Simulation summary

1. Ir6Sn5B2 in P-62m, r2SCAN structure: r2SCAN with spin–orbit coupling areal ballistic conductance for transport normal to the (0001) plane 0.306 ×10¹⁵ S/m², areal ballistic conductance for transport normal to the (10-10) plane 0.200 ×10¹⁵ S/m², areal ballistic conductance for transport normal to the (11-20) plane 0.206 ×10¹⁵ S/m², areal ballistic conductance for transport normal to the (10-11) plane 0.253 ×10¹⁵ S/m²
2. vacant O site in low-density amorphous InGaZnO4 (mass density 4.75 g/cm³), mean over samples: HISS + transition-state theory with r2SCAN prefactors (remark: a learned potential made the glass; not checked against measurements) Ea from an Arrhenius fit of the defect diffusivity over 100–400 °C, charge state +2 1.74 eV
3. Si2N2O with an amorphous structure, reaction Si-N + HF → Si-F + H-N of one molecule with one Si-N bond, at one 1.75 Å bond picked for a low transition state, with the attacked Si bonded to 4 N, and the leaving N to 3 Si at angles of 115° and 154° to the bond: r2SCAN+rVV10 (remark: a learned potential made the glass; the attacked bond doesn't fully break) ZPE of the transition state minus that of the free gas and the empty glass 0.03 eV, ZPE-corrected minus uncorrected reaction energy (both measured from the free gas and the empty glass) 0.13 eV
4. Hf0.5Zr0.5O2 (Pca2₁) doped with Si at 6.25% of the cation sublattice, (111) film at 0% biaxial strain, one quasi-random Hf15Zr15Si2O64 cell, uniform polarization reversal through the tetragonal structure: HSE06 on r2SCAN+rVV10 geometries (remark: the tetragonal structure is distorted) calculated band-gap energy (at the transition state) 5.7 eV
5. HexSH adsorbed on amorphous Si3N4 with 4.3 NH2 and 4.3 NH per nm², coverage 0.86 per nm², intact: r2SCAN+rVV10 (remark: one small patch, and a learned potential made the glass; the surface is metastable, as it has a lower form) adsorption-induced deformation energy of the surface 0.03 eV, distortion energy of the adsorbate, E_dist,ads 0.10 eV, interaction term of the adsorption energy, with adsorbate and surface in their deformed geometries -0.96 eV, nonlocal dispersion component of E_ads -0.49 eV
6. reaction Ru(C6H6)(tmm)(g) + 4 NH3(g) → Ru(s) + C6H6(g) + 4 HCN(g) + 7 H2(g), tmm: trimethylenemethane: ωB97M(2) with measured sublimation enthalpies (remark: the same calculation in ωB97M-V missed its lab check) enthalpy change of the reaction at 298 K 5.84 eV
7. clean C54-TiSi2(001), C atom (in C4F5; bonded to F and 2 C) of reacted octafluorocyclobutane (split into F (on Ti), C4F5 (on Ti) and 2 × F (on Si and Ti)), coverage 0.64 per nm²: RPBE ΔSCF on r2SCAN+rVV10 geometries (remark: not checked against measurements; the thin slab distorts; the surface is metastable, as it has a lower form; other products may be lower) core-level C 1s binding-energy shift (relative to C bonded to 2 F and 2 C in gaseous C4F8, after adding the adsorbate-free surface's work function) -7.26 eV
8. clean tungsten (110) surface, reaction SiH3(nBu) → C4H11Si* + H* (by C-H scission; SiH3(nBu) = butylsilane), 1.13 nm² cell, gas at 10 Pa: transition-state theory on rev-vdW-DF2//r2SCAN+rVV10 (remark: this method missed its lab check on sticking probabilities; a lower path may exist; with estimated vibrations) log10 of the rate constant from the adsorbed state in s⁻¹ at 250 °C 5.9
9. one V atom on free-standing pristine monolayer GaS, where it lands: r2SCAN+rVV10 (remark: this method missed its lab check) out-of-plane distance from the centre plane of the sheet 3.27 Å
10. otherwise Cl-passivated Si(001)-(2 × 1) surface, reaction Br* + H* → HBr(g) (recombinative desorption) at the two atoms of one dimer (Si-Br and Si-H), 2.36 nm² cell: r2SCAN+rVV10 (remark: its k-points omit Γ, so the gap may be too wide) highest occupied level of the slab relative to the vacuum level before the reaction -6.32 eV, lowest unoccupied eigenvalue of the slab prior to the step (E_vac = 0) -4.47 eV, E_HOMO (slab, vs. vacuum, after reaction, any gas product removed) -6.06 eV, lowest unoccupied eigenvalue of the final-state slab (E_vac = 0, any gas-phase product removed) -4.90 eV
11. CCHCHCCCO/Rh(211): rev-vdW-DF2 Bader charge on the adsorbate (net) -0.99 e, work function shift on adsorption at 1 adsorbate per 1.07 nm² -0.28 eV, maximum harmonic vibrational wavenumber of the adsorbate 3065 cm^-1
12. W5Si3 in I4/mcm, interstitial Si: RPBE + dilute-defect thermodynamics (remark: not checked against measurements) low-temperature effective formation energy at exact stoichiometry 5.10 eV